Simulation summary

formula  system  functional  remark  surface-normal component of the infrared intensity per cell [km/mol]
α-cristobalite SiO2(101) surface with 4.9 single silanol groups per nm²  band of the rock of CH3 bonded to C (mixed with the C-C stretch of CH3 bonded to C; the 2nd highest in wavenumber of 3 such; one mode per cell) at the reacting site after the step O-H* + SiMe3(OEt) → O-SiMe2(OEt)* + CH4, 1.6 nm² cell  PBEsol  not checked against measurements; the product may have lower forms  0.3